Computed values

Task: estimate the LDA result for a (010)-oriented surface of SnGe (P2₁/m) (hydrogen-terminated film, 4.4 Å thick).
Answer: VBM depth below vacuum 5.0 eV

Q: What does LDA give for a (100)-oriented surface of AgAl₄ (C2/m) (4.1 Å thick film) (remark: doubtful: it includes the strain energy of another functional's geometry)?
A: The γ_surf is 1.2 J/m^2.

Task: estimate the r²SCAN result for a neutral Si vacancy in AlTaCSi (R3m) (28-atom host supercell).
Answer: DOS near E_F (about ±0.4 eV) 0.282 states/eV per atom

Q: What does GGA-PBEsol give for the (100) surface of BaNbMnAs2 (I-4m2) (8.0 Å film)?
A: The mean nearest-neighbour (NN) spacing is 2.651 Å, the film thickness t from the outermost nuclear positions is 6.128 Å and the shortest interatomic contact is 2.389 Å.

Task: estimate the GGA-PBEsol result for CsO (Immm).
Answer: effective mass of electrons 0.56 m0

Q: What does GGA-PBE give for a (0001) film of La (about 9 Å thick, with Ca for the outermost La)?
A: The mean nearest-neighbour (NN) spacing is 3.770 Å, the separation of the outermost nuclei along the surface normal is 6.142 Å and the distance from a substituted site to the nearest host atom in the film is 3.770 Å.

Task: estimate the GGA-PBEsol result for a sheet of SbTaSe4.
Answer: workfunction 5.4 eV

Q: What does HSE06@PBE give for Cd₂SeTe (P3m1)?
A: The calculated E_g^dir is 0.939 eV.

Task: estimate the GGA-PBE result for a (010)-oriented surface of InScAl₂O₆ (P2₁/c) (7.7 Å thick film).
Answer: E_vac − E_CBM 4.3 eV

Q: What does r²SCAN give for TiNbAlC (P6₃mc) (remark: doubtful: it includes the strain energy of another functional's geometry)?
A: The formation energy from the elements is -0.8 eV/atom.

Task: estimate the LDA result for AlGaO₃ (R3c).
Answer: formation energy from the elements -2.8 eV/atom

Task: estimate the GGA-PBE result for a (112̄0)-oriented surface of MgZnSe₂ (P3m1) (6.2 Å thick film).
Answer: VBM depth below vacuum 5.9 eV

Q: What does HSE06@PBE give for a (112̄0)-oriented surface of InGaN₂ (P3m1) (5.0 Å thick film)?
A: The E_vac − E_CBM is 4.5 eV.

Task: estimate the LDA result for a (100)-oriented surface of ZrTiSi₂ (Pmn2₁) (5.6 Å thick film) (remark: doubtful: it includes the strain energy of another functional's geometry).
Answer: γ_surf 2.2 J/m^2

Task: estimate the GGA-PBE result for CaCu₅ (P6/mmm).
Answer: lattice constant a 5.123 Å and lattice parameter c 4.047 Å
In the lab, CaCu5 (P6/mmm) shows a = 5.092, c = 4.086 Å (D2d).

Q: What does GGA-PBE give for SnGe₃O₈ (P2/m)?
A: The highest Γ-point phonon frequency of the simulation cell is 764.7 cm⁻¹.

Task: estimate the GGA-PBEsol result for Ge3Si3N8 (R-3m).
Answer: calculated max. energy gap near E_F 2.574 eV and calculated E_LUMO − E_HOMO 2.574 eV

Q: What does PW91 give for a substitutional N impurity at the O site (site 2 of 2) in GeSiO₄ (C222₁) (x_N = 12.5%)?
A: The total spin moment per cell is 1 μ_B and the maximum atom-resolved spin moment is 0.296 μ_B.

Task: estimate the GGA-PBE result for a (010)-oriented surface of WMoGe₂Si₂ (Amm2) (9.3 Å thick film).
Answer: workfunction 4.3 eV

Task: estimate the GGA-PBEsol result for WMoSi₂ (P3̄m1).
Answer: DOS near E_F (about ±0.2 eV) 0.475 states/eV per atom and average electron speed at the Fermi level 3.392 10⁵ m/s

Q: What does GGA-PBEsol give for CoAgCuPd (P3m1)?
A: The volumetric mass density is 9.442 g/cm^3, the mean nearest-neighbour (NN) spacing is 2.499 Å, the lattice constant a is 4.815 Å, the lattice parameter c is 8.851 Å and the Pd–neighbour distance averaged over the 9 closest atoms is 2.651 Å.

Task: estimate the rVV10 result for MnFeCl4 (C2/m).
Answer: average layer-to-layer distance 5.779 Å

Task: estimate the revPBE+D3(BJ) result for GeC₂O₆ (C222).
Answer: effective mass of electrons 0.74 m0

Q: What does LDA give for the (10-10) surface of Ag3In (P-3m1) (5.2 Å film) (remark: doubtful)?
A: The DOS near E_F (about ±0.2 eV) is 0.341 states/eV per atom.